With PET-OMat-S (machine-learned potential), we obtain for Fe5Co3PtNi (Amm2) a lowest zone-center optical phonon frequency (negative if imaginary) of 96.03 cm-1.
With MACE-MPA-0+D3(BJ) (machine-learned potential), we obtain for Y2In2AlN5 (R-3m, rhombohedral) a lowest zone-center optical phonon frequency (negative if imaginary) of 71.27 cm-1.
With GFN1-xTB (tight binding), we obtain for ordered Ge0.75Si0.25 (P3m1, trigonal) ((0001) in-plane biaxial strain of +1.5%) a lowest zone-center optical phonon frequency (negative if imaginary) of 43.22 cm-1.
Calculations on ordered Si0.5Ge0.5 (R-3m, rhombohedral) ((10-10) in-plane biaxial strain of +3%) with PET-OMat-S (machine-learned potential) yield a lowest zone-center optical phonon frequency (negative if imaginary) of 88.45 cm-1.
With PET-OMat-S+D3(BJ) (machine-learned potential), we obtain for TiSiC2 (R3m, rhombohedral) ((0001) in-plane biaxial strain of +0.75%) a lowest zone-center optical phonon frequency (negative if imaginary) of 149.4 cm-1.
Calculations on SnGe4Si (P3m1, trigonal) with MACE-MPA-0 (machine-learned potential) yield a lowest zone-center optical phonon frequency (negative if imaginary) of 35.78 cm-1.
Calculations on PbGe2Se3 (P-3m1, trigonal) with DFT-PBE yield a lowest zone-center optical phonon frequency (negative if imaginary) of -71.43 cm-1.
With DFT-PBEsol, we obtain for Mg3S2Se (P-6m2) a lowest zone-center optical phonon frequency (negative if imaginary) of 59.69 cm-1, an average ε∞ of 6.047, an isotropically averaged refractive index n(λ → ∞) of 2.459 and a signed birefringence (nε − nω) of 0.086.